{"compound": "CrMn₃Ni₂", "space_group": "Amm2", "method": "DFT (PBEsol)", "remark": "doubtful: the cell and its end members may not have kept one structure", "CrNi₅–CrMn₅ mixing energy (Amm2 endmembers as reference) [meV/atom]": -0.255}
{"compound": "Cd₂Zn₃S₂Se₃", "space_group": "R3m", "system": "(112̄0) surface, thickness t = 8.0 Å", "method": "BEEF-vdW", "conduction band minimum below the vacuum level [eV]": 4.31}
{"compound": "CuCoAs", "space_group": "P4/nmm", "system": "bismuth atom occupying an arsenic lattice site, sublattice concentration 1/8", "method": "DFT (PBEsol)", "substitution energy E_sub [eV]": 1.52}
{"compound": "CaNiGa₂", "space_group": "Cmcm", "system": "(001) surface, thickness t = 6.9 Å", "method": "DFT (PBEsol)", "remark": "doubtful", "density of electronic states g(E) within roughly 0.2 eV on either side of the Fermi level [states/eV per atom]": 0.511}